First-principles data

crystal; symmetry; system; method; result; measured
tetragonal Hf4NbN4; I4/m; -; r2SCAN meta-GGA; "crystallographic density Dx 12.67 g/cm^3; ΔE vs. competing phases 49 meV/atom; cohesive energy 7.33 eV/atom; D(EF) 0.31 per eV per atom"; -
orthorhombic RbCu2VS4; Ama2; -; r2SCAN+rVV10; "crystallographic density Dx 3.67 g/cm^3; ΔE vs. competing phases -20 meV/atom; cohesive energy 4.26 eV/atom"; -
monoclinic Bi5AlGeO12; C2; -; r2SCAN meta-GGA; "crystallographic density Dx 8.66 g/cm^3; ΔE vs. competing phases 55 meV/atom; cohesive energy 4.34 eV/atom"; -
wurtzite-derived Zn3MoN4; -; -; r2SCAN meta-GGA; "crystallographic density Dx 5.97 g/cm^3; ΔE vs. competing phases -128 meV/atom; cohesive energy 4.01 eV/atom"; -
rhombohedral Pd8Pt7TiF48; R-3; -; r2SCAN0; "crystallographic density Dx 6.27 g/cm^3; ΔE vs. competing phases 0 meV/atom"; -
orthorhombic BaMg2O3; Cmc21; spin polarization neglected; r2SCAN meta-GGA; crystallographic density Dx 4.25 g/cm^3; -
orthorhombic SrCu2O3; Cmmm; -; r2SCAN+U; "crystallographic density Dx 5.50 g/cm^3; ΔE vs. competing phases 10 meV/atom"; -
LuPb2; P6/mmm; -; r2SCAN meta-GGA; "crystallographic density Dx 11.31 g/cm^3; ΔE vs. competing phases 230 meV/atom; cohesive energy 3.44 eV/atom; D(EF) 0.62 per eV per atom"; -
triclinic VSb3C8N8H20F24; P1; -; r2SCAN+rVV10; "crystallographic density Dx 2.74 g/cm^3; ΔE vs. competing phases 159 meV/atom; cohesive energy 4.15 eV/atom"; -
triclinic Pd72Si23As; P1; -; r2SCAN meta-GGA; "crystallographic density Dx 9.96 g/cm^3; ΔE vs. competing phases 0 meV/atom; cohesive energy 4.82 eV/atom; D(EF) 0.23 per eV per atom"; -
tetragonal Ta4N5; I4/m; -; DFT-LDA; "crystallographic density Dx 13.55 g/cm^3; ΔE vs. competing phases 32 meV/atom; D(EF) 0.17 per eV per atom"; -
TbAgIn2; Cmcm; -; r2SCAN meta-GGA; "crystallographic density Dx 8.90 g/cm^3; ΔE vs. competing phases 36 meV/atom; D(EF) 0.40 per eV per atom"; -
rhombohedral Y3MgZn4; R-3m; -; r2SCAN+rVV10; "crystallographic density Dx 5.44 g/cm^3; ΔE vs. competing phases 35 meV/atom; cohesive energy 3.04 eV/atom; D(EF) 0.53 per eV per atom"; -
beta-ThSiO4; -; -; r2SCAN meta-GGA; "crystallographic density Dx 7.21 g/cm^3; ΔE vs. competing phases 13 meV/atom; cohesive energy 7.28 eV/atom"; density 7.18 g/cm³ (huttonite (monazite group), calculated from X-ray cell)
rhombohedral Yb2Zn17; R-3m; -; r2SCAN meta-GGA; "crystallographic density Dx 8.21 g/cm^3; ΔE vs. competing phases 0 meV/atom; cohesive energy 1.77 eV/atom; D(EF) 0.45 per eV per atom"; -
LaAsO4; I41/a; -; r2SCAN+rVV10; "crystallographic density Dx 5.83 g/cm^3; cohesive energy 5.74 eV/atom"; -
cubic CaIn5O8; F-43m; -; r2SCAN meta-GGA; "crystallographic density Dx 6.18 g/cm^3; ΔE vs. competing phases 55 meV/atom; cohesive energy 4.57 eV/atom; D(EF) 0.09 per eV per atom"; -
orthorhombic Ti3CuGa2; Cmmm; -; r2SCAN meta-GGA; "crystallographic density Dx 6.31 g/cm^3; ΔE vs. competing phases 23 meV/atom; cohesive energy 4.35 eV/atom; D(EF) 0.44 per eV per atom"; -
tetragonal LaCuOTe; P4/nmm; -; r2SCAN meta-GGA; "crystallographic density Dx 7.03 g/cm^3; ΔE vs. competing phases 9 meV/atom; cohesive energy 5.32 eV/atom"; -
rhombohedral V4Ir4C3; R-3m; spin polarization neglected; r2SCAN meta-GGA; "crystallographic density Dx 13.51 g/cm^3; cohesive energy 6.75 eV/atom; D(EF) 0.601 per eV per atom"; -
monoclinic Ba2MnRuO6; C2/m; -; r2SCAN meta-GGA; "crystallographic density Dx 6.59 g/cm^3; ΔE vs. competing phases 29 meV/atom; cohesive energy 5.37 eV/atom"; -
hexagonal Zr6AlTe2; P-62m; -; GGA-PBEsol; "crystallographic density Dx 7.15 g/cm^3; ΔE vs. competing phases 12 meV/atom; D(EF) 0.90 per eV per atom"; -
tetragonal Sc3S4; I4/mmm; -; r2SCAN meta-GGA; "crystallographic density Dx 3.17 g/cm^3; ΔE vs. competing phases 49 meV/atom; cohesive energy 5.57 eV/atom; D(EF) 0.26 per eV per atom"; -
rhombohedral Sr2Mg17; R-3m; spin polarization neglected; r2SCAN meta-GGA; "crystallographic density Dx 2.00 g/cm^3; cohesive energy 1.77 eV/atom; D(EF) 0.456 per eV per atom"; -